MnGeSeTe (space group R3m); MACE-MPA-0 (machine-learned potential) (remark: not the ground state); formation energy -0.20 eV per atom
rhombohedral FeAg (space group R$\bar{3}$m), +1.6% biaxial strain in the (10-10) plane, other dimensions held; MACE-MPA-0 (machine-learned potential); energy relative to the unstrained cell 5.965 meV/atom; mean in-plane stress, positive in tension 3.769 GPa
orthorhombic HfZrMo$_{2}$N$_{4}$ (space group Pmm2); WC; density of states within about 0.2 eV of the Fermi level 0.313 states/eV per atom
antifluorite dimagnesium plumbide, at 2 GPa; DFT (PBEsol); density of states within about 0.2 eV of the Fermi level 0.079 states/eV per atom
orthorhombic In$_{4}$N$_{3}$As (space group Pmm2); GFN1-xTB (tight binding); volume 19.1 Å³ per atom
hexagonal Ba$_{2}$Hf$_{2}$Se$_{3}$Te$_{3}$ (space group P$\bar{6}$m2), at 2 GPa; DFT (PBE); volume 30.6 Å³ per atom
monoclinic NbW$_{3}$S$_{2}$Se$_{6}$ (space group Pm); rev-vdW-DF2; theoretical band gap 0.00 eV
monoclinic Co$_{2}$Ni$_{2}$GeSi$_{3}$ (space group Pm); MACE-MPA-0 (machine-learned potential); formation energy -0.45 eV per atom